DFT results

| compound | symmetry | system | functional | remark | result |
|---|---|---|---|---|---|
| gas-phase ion-pair formation e⁻ + TiF4(py) → TiF3(py)⁺ + F⁻ + e⁻ | - | py: pyridine | r2SCAN-D4//ωB97X-D3(BJ) | not checked against measurements | thermodynamic threshold (T = 0 K) 8.67 eV |
| polar Pca2₁ phase of HfO₂ with 6.25 cat.% Al and compensating vacancies on 1.56% of O sites | - | ε = 0% (biaxial), (111) film, Hf₃₀Al₂O₆₃ SQS supercell, uniform P reversal, oxygen moving across the cation planes via a Pbcm structure | DFT (LDA) | not checked against measurements | polarization switching barrier 151.9 meV per formula unit; total energy change on polarization reversal with the dopant configuration frozen 12.6 meV per formula unit; half the switched polarization along c 70.6 μC cm⁻² |
| rutile TiO2 with 1 Ba for Ti and 1 O vacancy in 16 formula units | - | lowest arrangement found, stress-free, space group P1, the ideal rutile cell's axes a ≤ b | DFT-PBEsol | the same calculation in r2SCAN+rVV10 missed its lab check; the rutile cell is partly reconstructed; the rutile cell can't hold a distortion that may lower it; the cell is polar, so this may be a frozen ferroelectric's response; undoped rutile TiO2 comes out much too soft | soft-mode wavenumber along a 220 cm⁻¹; soft TO mode frequency for E ∥ b 186 cm⁻¹; soft-mode frequency ωs in the c direction 198 cm⁻¹; fractional soft-mode contribution to ε_ion along a 0.10; fraction of the b-axis ionic permittivity due to the soft mode 0.10; relative weight of the soft mode in the phonon part of the permittivity (E ∥ c) 0.10 |
| pair of neutral As and Mo atoms in vacuum | - | lowest-energy electronic state found | scalar-relativistic r2SCAN | - | highest occupied one-electron energy level at an internuclear separation of 0.3 Å -3.87 eV; highest occupied one-electron energy level at an internuclear separation of 0.35 Å -4.18 eV; highest occupied one-electron energy level at an internuclear separation of 0.4 Å -4.44 eV; highest occupied one-electron energy level at an internuclear separation of 0.45 Å -5.33 eV; highest occupied one-electron energy level at an internuclear separation of 0.5 Å -3.55 eV; highest occupied one-electron energy level at an internuclear separation of 0.6 Å -3.62 eV |
| an O vacancy in amorphous In-Ga-Zn oxide (In:Ga:Zn = 2:3:1) | - | 174-atom sample no. 1 | DD-PBE0 | a learned potential made the glass; not checked against measurements | long-range diffusion barrier relative to the most stable site, q = +2 1.65 eV |
| CH₃NHCH/Mo(110) | - | - | optB88-vdW//rev-vdW-DF2 | the same calculation in rev-vdW-DF2 missed its lab check | reaction energy to form it from the gases CH₄, NH₃ and H₂ 0.99 eV |
| cubic Ir | Fm3̄m, #225 | free-standing (111) slab, 1.11 nm thick,, 5 atomic layers thick, top surface covered by an ordered fluorine overlayer at 7.8 atoms nm⁻², T = 300 K, current ∥ [12̄1] | PBEsol on rescaled r2SCAN geometries | not checked against measurements | conductance per unit width in the ballistic limit 22.0 G₀/nm; ballistic conductance per unit area 1.54 ×10¹⁵ S/m²; ratio of ballistic conductance per cross-sectional area to that of the bulk 0.759; ratio of electrical conductivity to that of the bulk for a common constant relaxation time 0.548; ballistic conductance relative to the clean film along the same crystal direction 0.861 |
| the gas-phase abstraction SiH3N(CH3)2 + H → SiH3N(CH2)(CH3) + H2 | - | - | ωB97X-D3(BJ) | - | reaction entropy ΔSr (298 K, 1 bar) 27.9 J/(mol K); ΣZPE(products) − ΣZPE(reactants) -10.2 kJ mol⁻¹ |
| clean Ru(0001) | - | band of the twist of NH2 bonded to two Ru (one mode per cell) at the reacting site after the step NH3 → NH2* + H* (NH3 dissociates at a bond to H), 1.0 nm² supercell | rev-vdW-DF2 | such values missed their lab check in r2SCAN+rVV10; the product may have lower forms | harmonic vibrational frequency 619 cm⁻¹ |
| the gas-phase ligand exchange TaF5 + SiH2I2 → TaF4I + SiH2FI | - | - | transition-state theory with Eckart tunneling on PBE0-D3(BJ)//ωB97X-D3(BJ) | not checked against measurements | log₁₀ of the rate coefficient in cm³ molecule⁻¹ s⁻¹ at 100 °C in the high-pressure limit -21.6; log₁₀ of the rate coefficient in cm³ molecule⁻¹ s⁻¹ at 200 °C in the high-pressure limit -20.2; log₁₀ of the rate coefficient in cm³ molecule⁻¹ s⁻¹ at 300 °C in the high-pressure limit -19.2; log₁₀ of the rate coefficient in cm³ molecule⁻¹ s⁻¹ at 400 °C in the high-pressure limit -18.5 |
| one Ni atom on free-standing pristine monolayer h-BN, at 4% biaxial tension | - | where it lands | r2SCAN+rVV10 | this method missed its lab check | magnitude of z relative to the sheet midplane 1.74 Å |
| aqueous cleavage of the Si-H bond of Si(SiH3)(NH2)(OH)-H (a cluster model of silicon with nitrogen) by water | - | associative pathway in pure water, 3 extra explicit H2O | LC-ωPBE-D3(BJ)/SMD//B3LYP-D4 | this method missed its lab check; the change with temperature is unreliable; probably overstates the barrier, as another protonated group would leave first | log10 of the Eyring rate constant per bond (s⁻¹) in pure water at 80 °C 0.1; log10 of the Eyring rate constant per bond (s⁻¹) in pure water at 160 °C 0.9 |
| reaction AlH(CH₃)₂Cl* + CoCl* → Al(CH₃)₂Cl* + CoHCl* on the Al/Co-terminated CoAl(110) surface | - | - | harmonic transition-state theory on RPBE//rev-vdW-DF2 | the program warned about an electronic state; the path may rise further; only an estimate, as no saddle converged | log₁₀(k1/s⁻¹), forward step, per site with θ = 1 for each adsorbed reactant, T = 200 °C -1.2; log₁₀(k1/s⁻¹), forward step, per site with θ = 1 for each adsorbed reactant, T = 300 °C 1.0; log₁₀(k1/s⁻¹), forward step, per site with θ = 1 for each adsorbed reactant, T = 400 °C 2.5; log10 of the reverse rate coefficient in s⁻¹ per surface site at 300 °C, for unit coverages of the reacting species 1.0 |
| freestanding ZrO₂ membrane with (1̄11) faces and 4 cation layers, derived from the monoclinic P21/c polymorph | - | without adsorbed species | HSE06 on r2SCAN+rVV10 geometries | this method missed its lab check; the k-mesh can miss a band edge | ionisation energy I from bulk Ev (mean of top and bottom faces) 7.85 eV |
| a Si dangling bond (backed by two Si and one O) near the interface of HfO2/SiO2 on Si(001) | - | 0.5 Å into the Si from interface 4, the lower (001) face of Si against SiO2, total charge 0, reaction: among the atoms of Si-H + HF, a step that breaks Si-H, O-H and Hf-F and forms Si-F, Hf-H and H-H | RPBE + transition-state theory with a kT/h prefactor | one path at one site in one model; a more direct path may be much lower; not checked against measurements | decadic logarithm of the ZPVE-corrected rate constant of the reverse reaction in s⁻¹ at 125 °C -17.4; decadic logarithm of the ZPVE-corrected rate constant of the reverse reaction in s⁻¹ at 400 °C -4.8 |
| InP | - | Hᵢ–V_P center, charge +2, atom: P with 4 In at 2.51 to 2.60 Å, 4.2 Å from the defect | r2SCAN ΔSCF | such values missed their lab check, which had only other elements; one k-point can split like atoms by about 0.3 eV | P 2p XPS chemical shift relative to the defect-free host 0.62 eV; initial-state term of ΔEB(P 2p) (defective minus perfect crystal) 0.65 eV; final-state relaxation contribution to the P 2p BE shift from the perfect-lattice value -0.03 eV |